First-principles data

VGe$_2$/InGaAs$_2$(001) Schottky junction by r²SCAN with HSE06 band edges (remark: this method failed its lab check) -> n-type SBH -0.06 eV, p-type SBH 0.58 eV
V2C on GaN(0001) by r²SCAN with HSE06 band edges (remark: this method failed its lab check) -> n-type SBH 0.02 eV, p-type SBH 3.13 eV
film of V$_3$Cr on a-ZrO$_2$ by r2SCAN meta-GGA (remark: a learned potential made the glass; this method failed a lab check: effective work function on HfO₂) -> EWF 3.907 eV
LaN(100)/LaOF(001) heterojunction by r²SCAN+rVV10 with HSE06 band edges -> valence-band edge of LaN above that of LaOF 4.13 eV, conduction-band edge of LaN above that of LaOF -1.62 eV